Simulation summary

Calculations on the reaction Si-Si + HBr → Si-Br + H-Si of one molecule with one Si-Si bond in non-crystalline SiC hydrogenated to 42 at.% H (cell formula Si$_{40}$C$_{44}$H$_{60}$) (at one 2.31 Å bond picked as typical, with the attacked Si bonded to 1 H, 2 C and 1 Si, and the leaving Si to 2 C and 2 Si at angles of 103°, 113° and 114° to the bond, with the molecule beside it, before it reacts) with r2SCAN+rVV10 (remark: the glass is a bond-switching model) yield a net charge on the attacked Si by Bader partitioning of 1.89 e, a Bader charge q(Si) of the leaving atom of 1.69 e, an AIM charge on the bromine atom from the reactant molecule of -0.21 e and a Bader charge q(H) of the transferred atom of 0.18 e.